WHfS2Te2 (P3m1, trigonal), substitutional Sb impurity at the Te site (Sb(Te)) (next to 3 W), 1 in 8 by rVV10 -> density of states within about 0.4 eV of the Fermi level 0.552 states/eV per atom
Mo2S2SeTe (P3m1, trigonal), substitutional I impurity at the Te site (I(Te)), 1 in 4 by r²SCAN+D3(BJ) (remark: doubtful) -> mean distance from the doped site to its 3 nearest neighbours 2.780 Å